First-principles data

## melt-quenched amorphous hafnium tantalum aluminum oxide (Ta/(Hf+Ta+Al) = 0.27, Al/(Hf+Ta+Al) = 0.17)
r2SCAN+rVV10 results
remark: a learned potential made the glass
phonon heat capacity C<sub>v</sub>(100 K) in the harmonic approximation: 0.122 kJ/(kg K)
phonon heat capacity C<sub>v</sub>(150 K) in the harmonic approximation: 0.183 kJ/(kg K)
phonon heat capacity C<sub>v</sub>(200 K) in the harmonic approximation: 0.232 kJ/(kg K)
phonon heat capacity C<sub>v</sub>(250 K) in the harmonic approximation: 0.270 kJ/(kg K)
phonon heat capacity C<sub>v</sub>(300 K) in the harmonic approximation: 0.299 kJ/(kg K)
phonon heat capacity C<sub>v</sub>(400 K) in the harmonic approximation: 0.336 kJ/(kg K)